Calculated properties

## GaN (gallium nitride), substitutional Cl impurity at the N site, charge +2, atom: Ga with 3 N at 1.88 to 1.89 Å and 1 Cl at 2.37 Å, 2.4 Å from the defect
r2SCAN ΔSCF results
remark: such values missed their lab check, which had only other elements
ΔBE(Ga 2p) vs. defect-free bulk: 1.49 eV
initial-state Ga 2p binding-energy shift with respect to the pristine crystal: 1.55 eV
final-state contribution to the Ga 2p core-level shift relative to the perfect crystal: -0.06 eV

## polar Pca2₁ phase of ZrO2 with 3.12 cat.% Mg and compensating vacancies on 1.56% of O sites, epitaxial constraint: polar phase (001), biaxial strain +2%, orientation of lowest energy for this phase, 1 SQS, Zr31MgO63
LDA results
remark: not checked against measurements
relative energy with respect to the ferroelectric Pca2_1 film: -12.5 meV per formula unit

## F-covered Pt(111) (0.9 F atoms per nm² on the terrace), etch step *Pt + *F → PtF(g) (the Pt is an adatom, and takes F from the terrace), 1.07 nm² surface cell
rev-vdW-DF2//r2SCAN+rVV10 results
remark: not checked against measurements; another form of the site takes a further ligand with no barrier; its electronic state is in doubt
ΔEr for forming the adsorbed products, before they desorb: -0.97 eV

## the reaction Al(C2H5)3* + RuCl2(CO)3* → Al(C2H5)3Cl* + RuCl(CO)3* on Al-terminated RuAl(100)
harmonic transition-state theory on r2SCAN+rVV10//rev-vdW-DF2 results
remark: the same calculation in rev-vdW-DF2 missed its lab check on barriers; only an estimate, as no saddle converged
common logarithm of the rate constant of the forward reaction in s⁻¹ per site, at 200 °C and unit coverages: 9.3
common logarithm of the rate constant of the forward reaction in s⁻¹ per site, at 300 °C and unit coverages: 9.8
common logarithm of the rate constant of the forward reaction in s⁻¹ per site, at 400 °C and unit coverages: 10.2

## formation of NiCl2* and CH3N(CH3)CH2CHN(CH3)CH3* from Ni(CH3N(CH3)CH2CHN(CH3)CH3)Cl2* on NiAl(110) terminated by both Al and Ni atoms
optB88-vdW//rev-vdW-DF2 results
remark: this method puts whole depositions too far uphill
ΔrE for separately adsorbed species: -0.04 eV

## V_O in amorphous In-Ga-O (In:Ga = 1:2 at. ratio), EF at CBM, ½O2 as reference state, 180-atom structure no. 7
HSE06 (relaxed in HSE06) results
remark: a learned potential made the glass; not checked against measurements
E_form (q = +2, most stable site): 2.05 eV
E_form (q = 0, most stable site): 2.39 eV

## SiMe3(OH) adsorbed on Ru(0001), with a quarter layer of O in hcp hollows (2×2), molecularly adsorbed at 0.99 per nm²
vdW-DF2 results
remark: not checked against measurements
adsorption energy (negative if bound): -0.95 eV

## a free-standing (10-10) film of 12 cation layers cut from α (corundum, R-3c) Al2O3, indexed on a 4.8 × 4.8 × 13.0 Å cell, with 9 H2O taken up on each face per 62 Å² cell
r2SCAN+rVV10 results
remark: not checked against measurements
excess energy over the bulk corundum-type α phase (space group R-3c) and isolated H2O at 0 K: -137.3 meV per cation

## the reaction Ir(CH2CHCHCH2)(Cp)* + H* → Ir(CH2CHCHCH2)* + CpH* on Ir(211)
rev-vdW-DF2 results
remark: this method puts whole depositions too far uphill
ΔrE for separately adsorbed species: -1.53 eV

## substitutional Ti at the Ir site 0.3 Å below the Al/Ir-terminated IrAl(110) surface
r2SCAN+rVV10 on rescaled rev-vdW-DF2 geometries results
remark: the same calculation in rev-vdW-DF2 missed its lab check on pure metals
E_sub (Ti replacing Ir, solid Ti and Ir as references): 0.29 eV
segregation energy ΔE_seg referenced to a like site 4.4 Å beneath the surface (negative values favour this site): -1.47 eV

## solution-phase oxidation by HO2⁻ of the Ge–Si linkage in GeH2(SiH3)–SiH3 (a cluster mimicking SiGe, with water as solvent), microsolvated by 2 additional H2O, c(etchant) = 1 mol/L, oxidation in multiple steps
ωB97M-V/SMD//B3LYP-D4 results
remark: this method missed its lab check
E_elec(RC) rel. to isolated reactants: -23.1 kJ mol⁻¹
electronic energy of the intermediate relative to the separated reactants (with the bond whole): -46.5 kJ/mol
electronic energy of the second transition state relative to the separated reactants (Ge-O forms, Ge-Si breaks and O-O breaks): -9.2 kJ/mol
electronic energy of the exit-channel complex relative to the separated-reactant asymptote: -471.7 kJ mol⁻¹

## Mo3Si(110) slab with one C atom substituted at the Mo site 1.5 Å below its Si-terminated surface, C shifts off the site during geometry optimization
rev-vdW-DF2 results
remark: this method missed its lab check on pure metals
substitution energy E_subst with CH4 gas minus 2 H2 as the C source and solid Mo as the Mo sink: 3.63 eV
segregation energy ΔE_seg referenced to a like site 4.1 Å beneath the surface (negative values favour this site): -0.41 eV

## low-density amorphous InGaZnO4 (5.53 g/cm³), In atom (bonded to 4 O; 3.69 Å from the defect) at an O vacancy holding one H (charge +1; as H on metal; the missing O was bonded to 1 In and 2 Zn; nearest metals Zn at 1.5 Å, Zn at 1.6 Å, In at 2.5 Å, Ga at 2.9 Å and Zn at 3.4 Å)
r²SCAN results
remark: such values missed their lab check, which had only other elements; a learned potential made the glass
¹¹⁵In quadrupolar coupling constant C_Q: -206 MHz
asymmetry parameter of the nuclear quadrupole interaction: 0.80

## single Au adatom on bare α-quartz SiO2(0001), closed by siloxane bridges
transition-state theory on PBEsol results
remark: the same calculation in r2SCAN+rVV10 missed its lab check on barriers; the prefactor is assumed, and may be tenfold off; only a scale, as the barrier is under 3 kT
per-path rate constant for hopping in the lowest-barrier direction at 25 °C: 4.4e+12 s⁻¹
per-path rate constant for hopping in the lowest-barrier direction at 100 °C: 5.9e+12 s⁻¹
per-path rate constant for hopping in the lowest-barrier direction at 250 °C: 8.9e+12 s⁻¹
per-path rate constant for hopping in the lowest-barrier direction at 400 °C: 1.2e+13 s⁻¹

## the gas-phase dissociation (CF3)2C=CH2⁻ → CF3CCH2 + CF3⁻, parent molecule: hexafluoroisobutene
ωB97M-V//ωB97X-D3(BJ) results
remark: not checked against measurements
fragmentation energy at 0 K: 3.19 eV

## Co (cobalt) in Fm-3m, free-standing (100) slab, 1.73 nm thick,, number of atomic layers: 10, T: 300 K, transport axis: [011]
RPBE on rescaled PBEsol geometries results
remark: not checked against measurements
ballistic-limit G/W (chemical potential shift Δμ = -0.2 eV): 29.5 G₀/nm
ballistic-limit G/W (chemical potential shift Δμ = -0.1 eV): 30.6 G₀/nm
ballistic-limit G/W (chemical potential shift Δμ = +0.1 eV): 32.0 G₀/nm
ballistic-limit G/W (chemical potential shift Δμ = +0.2 eV): 31.6 G₀/nm